DFT results

Formula  Case  Functional  Remark  Interfacial separation (outermost film cations to first electrode plane) [angstrom]  Corrugation of the electrode plane nearest the film [angstrom]  net Bader charge on the half of the electrode adjacent to the interface [e/nm²]  avg. Bader charge, outermost film O [e]  Δz_max of the film's O beyond its outermost cations [angstrom]
T-phase (P4mm) PbTiO3 (001) layer between two grounded Ir (001) contacts  17 cation planes thick, ending in PbO, fcc Ir strained to fit the film, abrupt single-domain model, at the interface that the polarization points toward  r2SCAN+rVV10  not checked against measurements  2.71  0.03  -1.89  -1.15  -0.53